At the ωB97M-V//r2SCAN+rVV10 level, the reaction O-H* + O-SiCl3* → (O)2SiCl2* + HCl (later ligand exchange; following O-H* + SiCl4 → O-SiCl3* + HCl; the grafted Si is bonded to one O of the surface) on amorphous SiO2 with 4.1×10¹⁴ OH/cm² (in-plane supercell area 1.45 nm²) (remark: not checked against measurements; one patch of a glass that a learned potential made) shows a reaction energy to the separated products of 0.32 eV, a ΔE(ads. products), pre-desorption reaction energy of 0.10 eV and a desorption energy of the gaseous product of 0.22 eV.

At the DD-RSH-CAM level, Cr(Si) in 4H-silicon carbide (at the 2b Wyckoff position with 4 C nearest neighbours, average distance 1.89 Å) (remark: a charge may not be stable; this method missed its lab check) shows a lowest stable net charge of -2 e.

At the PBEsol on rescaled r2SCAN geometries level, a freestanding 2.97 nm thick membrane with (111) surface orientation, made of cubic cobalt disilicide (space group Fm-3m, no. 225) (29-layer slab, Si-terminated on both sides, outermost Si–Si interlayer spacing 1.53 Å before relaxation, transport along [1-21] at 300 K) (remark: not checked against measurements) shows a G_ball/W (ΔEF = -0.2 eV) of 31.9 G₀/nm, a G_ball/W (ΔEF = -0.1 eV) of 29.9 G₀/nm, a G_ball/W (ΔEF = +0.1 eV) of 27.7 G₀/nm and a G_ball/W (ΔEF = +0.2 eV) of 25.8 G₀/nm.

According to DFT-r2SCAN, Ga vacancy near the pseudomorphic Al0.5Ga0.5N/GaN(0001) interface (6.0 Å into Al0.5Ga0.5N from interface 2, the N-polarity (000-1) surface of GaN adjoining Al0.5Ga0.5N, 4 N first neighbours) (remark: one site in one model; a metastable level in HSE06; the defect moves or rebonds away from this site; the same calculation in HSE06 missed its lab check) has an energy of the +3/+2 transition level relative to the valence-band edge of GaN of 0.20 eV.

At the DFT-r2SCAN level, a Zn atom (bonded to 5 O; 3.48 Å from the defect) at an O vacancy (charge 0; the missing O was bonded to 2 Ga and 1 Zn; nearest metals Ga at 2.3 Å, Zn at 2.7 Å, Ga at 3.1 Å, Ga at 3.2 Å and Zn at 3.5 Å) in a-InGaZnO4 (remark: such values missed their lab check; a learned potential made the glass; includes a lasting rearrangement of the glass) shows a nuclear quadrupole coupling constant C_Q of ⁶⁷Zn of 10.9 MHz and an EFG tensor asymmetry of 0.55.

According to HSE06 ΔSCF, a Ga atom (bonded to 3 O at 1.86 to 1.90 Å and 1 N at 1.96 Å; bonded to the added N; 0.3 Å into the amorphous InGaZn4O7 from the interface) at an O vacancy with added NH (charge +4; 0.4 Å into the amorphous InGaZn4O7 from the interface) in a stack of amorphous HfO2 on an amorphous InGaZn4O7 substrate (remark: atoms' shifts narrowly missed their lab check; one small model of the interface; includes a wider rearrangement of the stack; atoms move off their sites; the passivant doesn't stay bonded at the defect) has a change in the same atom's Ga 2p binding energy on introducing the defect of 0.66 eV.

According to B2GP-PLYP-D3(BJ)//ωB97X-D3(BJ), the gas-phase dissociative electron attachment e⁻ + Si(O)H(OH) → SiH(OH) + O⁻ (remark: not checked against measurements) has a thermochemical threshold at 0 K of 4.94 eV.

According to DFT-HSE06, Ta(Sn) in α-tin monoxide (remark: a further charge may be stable; this method missed its lab check) has a lowest stable net charge of 0.00 e.

At the RPBE on r2SCAN geometries level, Ir at an Ta site in a-Ru37Ta37N26 (arithmetic mean over sites) (remark: not checked against measurements; a learned potential made the glass; some hops differ from the host atom's; only 2 sites gave a value; sites were chosen for an easy hop of the host's atom) shows a binding energy of the solute–V_Ta pair at neighbouring sites (positive = bound) of -0.35 eV and an excess activation energy of vacancy-mediated hopping over Ta's own (hop barrier difference less vacancy binding) of -0.47 eV.

According to DFT-r2SCAN, a Si dangling bond (backed by three Si, a centre of the Pb family) near the interface of SiO2 layer on Si(111) (model no. 2) (at a depth of 1.6 Å in the Si from interface 1) (remark: one site in one model; shallow levels aren't counted) has a stable defect charge at EF − EV = 0, with EV that of Si of 0.00 e and a stable charge q with the Fermi energy at the bottom of the Si conduction band of -1 e.

According to r2SCAN+rVV10 with PBEsol's Born charges and ε∞, CaSnO3 perovskite (Pnma symmetry, zero-stress reference cell, pseudo-cubic basis c ≥ b ≥ a, single domain, fixed-cell response at 0 K) has a min. principal dielectric constant (static) of 13.9, a second-largest principal static dielectric constant of 14.2 and a max. principal static k-value of 20.5.

At the PBE0-D3(BJ)/SMD//B3LYP-D4 level, the aqueous cleavage of the Si-Si bond of Si(SiH3)2(OH)-SiH3 (a cluster model of silicon) by water (helped by HF) (3 further explicit waters, etchant at 1 mol/L, associative path) (remark: this method missed its lab check) shows a Gibbs free energy of the reactant complex relative to the separated reactants at 25 °C of 17.4 kJ/mol, a ΔG_TS1 referenced to the separate reactants (Si–O bond making and H transfer, T = 25 °C) of 105.6 kJ/mol, a Gibbs free energy of the intermediate (adduct) relative to the separated reactants at 25 °C of 94.4 kJ/mol, a Gibbs free energy of TS2 (Si–Si cleavage with 2 H transfers) relative to the separated reactants at 25 °C of 126.8 kJ/mol and a Gibbs free energy change from the separated reactants to the product complex at 25 °C of -39.1 kJ/mol.

According to ωB97M-V/SMD//B3LYP-D4, the third transition state in the aqueous cleavage of the Si-N bond of Si(NH2)2(OH)-NHSiH3 (a cluster model of silicon nitride) by HO2⁻ (keeping its O-O bond) (3 further explicit waters, etchant at 1 mol/L, associative path; at this point: Si-N breaks) has a Wiberg bond index of the Si–N bond to the leaving group of 0.21, a charge of the central Si in Knizia's intrinsic atomic orbital scheme of 1.76 e and an IAO partial charge of the leaving nitrogen atom of -0.97 e.

At the ωB97M-V/SMD//B3LYP-D4 level, HF2⁻-mediated Hf–O bond scission in the HfO2 model cluster Hf(OH)3-OHf(OH)3 in water (3 additional explicit water molecules, 1 M etchant, pathway in which the metal first binds the incoming group) (remark: this method missed its lab check; the metal has fewer neighbors than in many solids, so may react far more easily than its film; the metal may hold too few waters; ωB97M-V's barriers on metals are below measured ones; forms with a further bridge, which can be much lower, were left out) shows a gas-phase electronic contribution to ΔG‡ at 25 °C of 28.0 kJ/mol, a continuum solvation contribution to ΔG‡ at 25 °C of 29.3 kJ/mol, a zero-point energy contribution to the Gibbs free energy of activation at 25 °C of -5.2 kJ/mol, a thermal contribution to the activation enthalpy (excluding zero-point energy) at 25 °C of 2.1 kJ/mol and an activation entropy term −TΔS‡ at 25 °C of -6.0 kJ/mol.

According to rev-vdW-DF2//r2SCAN+rVV10, the etch step *GaCl2 + *N + HF(g) + H2O(g) → *GaCl2-F + *N-H + H2O(g) (HF splitting its H-F bond over GaCl2 and N, with H2O as the proton's relay) on GaN(0001), with three Cl for every four top Ga atoms (1.05 nm² slab cell) (remark: not checked against measurements; other bonds change too; the polar slab has an unscreened field; the product isn't quite the equation's) has a net reaction energy including product desorption, relative to the separated reactants of 0.58 eV, an E(adsorbed products) − E(separated reactants) of -0.17 eV and a product desorption energy of 0.75 eV.

According to TASK, an N vacancy near the interface of pseudomorphic Al0.25Ga0.75N on GaN(0001) (GaN (000-1) N-face against Al0.25Ga0.75N, interface 2, 3.6 Å into GaN, site bonded to 4 Ga) (remark: one site in one model; one charge is only metastable; the same calculation in HSE06 missed its lab check) has an energy of the +3/+1 transition level relative to the valence-band edge of GaN of -0.03 eV and an energy of the +2/+1 transition level relative to the valence-band edge of GaN of -0.13 eV.

At the r2SCAN-D4/SMD//B3LYP-D4 level, the aqueous cleavage of the Si-N bond of Si(OH)3-NHSiF3 (a cluster model of silicon nitride) by HF (3 further explicit waters, etchant at 1 mol/L, associative path) (remark: this method missed its lab check; in ωB97M-V/SMD it lies below a neighboring minimum, so is no barrier from that side) shows a Gibbs energy ΔG of the Si–N bond-breaking transition state TS3 at 25 °C referenced to infinitely separated reactants of 7.1 kJ/mol.

According to B2GP-PLYP-D3(BJ)//ωB97X-D3(BJ), the gas-phase dissociation SnMe → Sn + CH3 (remark: not checked against measurements; an atom's spin-orbit lowering may be too small) has an energy required to break the bond at T = 0 K of 2.21 eV.

At the DD-PBE0 on HSE06 geometries level, Al on Si's site next to Ga on Si's site in diamond cubic Si (space group Fd-3m) (charge -1, spin 1/2, about C3v symmetry, nucleus: Si with 3 Si at 2.34 to 2.35 Å and 1 Al at 2.41 Å, 4.04 Å from the atom with the most spin, mean of 3 alike) shows a net unpaired spin inside the atomic Voronoi polyhedron of 0.026 electrons.

According to B2GP-PLYP-D3(BJ)//ωB97X-D3(BJ), the gas-phase dissociative ionization e⁻ + Ta(O)Me → TaO + CH3⁺ + 2 e⁻ (remark: not checked against measurements) has a thermochemical threshold at 0 K of 12.32 eV.

At the harmonic transition-state theory on RPBE//rev-vdW-DF2 level, the surface reaction NH2NH_ads → NH2_ads + NH_ads over Mo(321) shows a log10 kf(200 °C) in s⁻¹ of 9.3, a log10 kf(300 °C) in s⁻¹ of 10.1, a log10 kf(400 °C) in s⁻¹ of 10.6 and a log10 kb (s⁻¹ per site, unit coverages) at 300 °C of -15.3.

At the transition-state theory on r2SCAN+rVV10 level, the reaction Ta(NMe2)5 → C10H29N5Ta* + H* (by C-H scission; Ta(NMe2)5 = pentakis(dimethylamido)tantalum) at a full inhibitor layer of acetic acid (bound by AcOH → C2H3O2* + ½ H2; 6.7 per nm²) on bare Cu(111) (1.48 nm² cell, gas at 10 Pa) (remark: not checked against measurements; a higher saddle may lie on the way; a product has no bond to the surface, and might desorb; the inhibitors move aside, over an unknown barrier; with estimated vibrations) shows a log10(k_rev/s⁻¹) at 250 °C of 4.0.

According to PBE0-D3(BJ)/SMD//B3LYP-D4, the aqueous cleavage of the Si-O bond of Si(OH)F2-OSiH3 (a cluster model of SiO2) by water (helped by H3PO4) (3 further explicit waters, etchant at 1 mol/L, associative path) (remark: this method missed its lab check) has a Gibbs free energy of the fourth transition state (Si-O bond cleavage) relative to the separated reactants at 25 °C of 56.3 kJ/mol and a Gibbs free energy change from the separated reactants to the product complex at 25 °C of 28.7 kJ/mol.

According to RPBE, Cl substituting for Si at the coincidence interface of C54 TiSi2(001) with Ti-terminated TiN(111) (one solute atom per 1.38 nm², matched at 7:19 surface cells, rotated by 4.2°, TiN strained by -3.1% and -3.6%, with a the shortest axis and c the longest) (remark: the same calculation in r2SCAN missed its lab check; an idealized interface, with no sites tried inside the TiN; the host has moments that may be an artifact; the interface was relaxed in a higher electronic state; the fracture surfaces are metastable; the conductor would break within itself first) has a Rice-Wang change in cleavage work per impurity atom (negative when embrittling), impurity left on the TiSi2 side of the cleaved interface of -1.66 eV.

According to LAK on r2SCAN geometries, a Zn atom (bonded to 4 O; 3.54 Å from the defect) at an O vacancy (charge +2; the missing O was bonded to 1 In, 1 Ga and 2 Zn; nearest metals Zn at 2.1 Å, Zn at 2.1 Å, In at 2.4 Å, Ga at 2.6 Å and In at 3.0 Å) in amorphous indium gallium zinc oxide with an atomic ratio of In:Ga:Zn = 2:1:3 (remark: such values missed their lab check; a learned potential made the glass) has a nuclear quadrupole coupling constant C_Q of ⁶⁷Zn of -6.3 MHz.

According to r2SCAN + Boltzmann transport with a constant mean free path, rhombohedral Cu4KSb2 (space group R-3m, no. 166) (crystal structure from r2SCAN) (remark: not checked against measurements) has a relative resistivity change in a transverse magnetic field (orbital effect, averaged over three axes, B times mean free path of 100 T nm) of 1.5 %, a relative resistivity change in a transverse magnetic field (orbital effect, averaged over three axes, B times mean free path of 1000 T nm) of 49 %, a longitudinal Lorentz-force magnetoresistance Δρ/ρ0 (three-axis mean, B × mean free path = 100 T nm) of 1.2 % and a longitudinal Lorentz-force magnetoresistance Δρ/ρ0 (three-axis mean, B × mean free path = 1000 T nm) of 13 %.

At the ωB97X-D3(BJ) level, gaseous CoOF (name: fluorooxocobalt) shows a net atomic charge of cobalt in the Hirshfeld scheme of 0.66 e, a net atomic charge of oxygen in the Hirshfeld scheme of -0.32 e, a net atomic charge of fluorine in the Hirshfeld scheme of -0.34 e, an unpaired spin population on cobalt from Hirshfeld analysis of 2.95, an unpaired spin population on oxygen from Hirshfeld analysis of 0.95 and an unpaired spin population on fluorine from Hirshfeld analysis of 0.10.

According to HSE06 on r2SCAN+rVV10 geometries, a free-standing (001) film of 3 cation layers cut from polar orthorhombic (Pca21) Hf0.5Zr0.5O2 (polar axis c, Hf and Zr in alternate planes, with 1 × (OH⁻ added on the positive face and H⁺ added on the negative face) per 26 Å² cell) (remark: not checked against measurements; sensitive to the arrangement of H; the k-mesh can miss a band edge) has an electron affinity from the bulk CBM at the positive polar surface of 1.94 eV and an EA (bulk band edge, negative polar face) of 2.24 eV.

According to transition-state theory on r2SCAN+rVV10, the reaction [C5H9O2]* + Hf(NMe2)4 → NMe2* + [C5H9O2]Hf(NMe2)3 (Hf(NMe2)4 = tetrakis(dimethylamido)hafnium) at a full inhibitor layer of pivalic acid (bound by tBuCOOH + NH2* → C5H9O2* + NH3; 3.4 per nm²), less one molecule per cell, on a-Si3N4 with 4.3 NH2/nm² and 4.3 NH/nm² (at a gas pressure of 10 Pa, in a 1.16 nm² simulation cell) (remark: not checked against measurements; from a constrained structure, not a true saddle; its edge-sharing tetrahedra may be unusually reactive; one patch of a glass that a learned potential made; the final products' energy is unknown; the slab has a lower form; with estimated vibrations) has a lg(r_net / s⁻¹) per site, competing pathways excluded, T = 150 °C of -41.3, a lg(r_net / s⁻¹) per site, competing pathways excluded, T = 250 °C of -34.7 and a lg(r_net / s⁻¹) per site, competing pathways excluded, T = 350 °C of -30.2.

At the PBE0-D3(BJ)//ωB97X-D3(BJ) level, the F-loss channel forming GeI2⁻ in DEA to gaseous GeFI2 (remark: not checked against measurements) shows a thermochemical threshold at 0 K of 1.50 eV.

According to PBE0-D3(BJ)//ωB97X-D3(BJ), the gas-phase ion-pair formation e⁻ + SiCp → Si⁺ + Cp⁻ + e⁻ (remark: not checked against measurements) has a thermochemical threshold at 0 K of 9.61 eV.

At the r2SCAN + T-matrix and Boltzmann transport level, Cr(Al) in 2H-aluminum nitride (defect density 1e20 cm-3, +1 charge state, 2 unpaired spins, electron-phonon scattering not included) (remark: this method missed its lab check on dopants that give free carriers; the defect's scattering is probably a little low; leaves out scattering by the defect's spin or reorientation) shows a mean defect scattering rate of 2 THz phonons of 0.22 ns⁻¹, a mean defect scattering rate of 3 THz phonons of 1.3 ns⁻¹, a mean defect scattering rate of 4 THz phonons of 6.3 ns⁻¹, a mean defect scattering rate of 6 THz phonons of 100 ns⁻¹, a mean defect scattering rate of 8 THz phonons of 65 ns⁻¹ and a mean defect scattering rate of 12 THz phonons of 56 ns⁻¹.